{"formula": "lanthanum gold antimonide LaAu2Sb", "sg": "P63/mmc, hexagonal", "xc": "r²SCAN", "crystal density [g/cm³]": 11.18, "decomposition energy ΔEd (compound minus competing phases) [meV per atom]": 22, "cohesive energy per atom [eV per atom]": 4.19, "density of states at the Fermi level [per eV per atom]": 0.19}
{"formula": "cesium potassium titanium fluoride Cs2K2Ti3F12", "sg": "C2/m, monoclinic", "xc": "r²SCAN+U", "formation energy [eV per atom]": -3.4}
{"formula": "NiAs-type TiSe", "xc": "GGA-PBE", "magnetization M [μ_B/atom]": 0.0}
{"formula": "cesium bismuth chromium oxide Cs5BiCrO3", "sg": "P21/m, monoclinic", "xc": "r²SCAN", "largest site-resolved magnetic moment [μB]": 1.36, "magnetization [T]": 0.00, "energy of the lowest non-ferromagnetic order relative to the ferromagnetic state [meV per magnetic atom]": -86}